Ru(0001)-(2×2) with 0.25 ML of O in hcp sites, surface Ru atom (bonded to O and 9 Ru, and to N of the adsorbate; 1.0 Å below the adsorbate-free surface's top heavy atom; one of 2 alike) beside intact adsorbed Mo(NtBu)2(NMe2)2, θ = 0.57 nm⁻² by PBEsol ΔSCF on r2SCAN+rVV10 geometries (remark: its lab check passed, but had no case like this) => BE(Ru 3d5/2) relative to the Fermi edge with single-line experimental calibration 280.13 eV, ΔE$_B$(Ru 3d5/2) relative to the substrate line 0.14 eV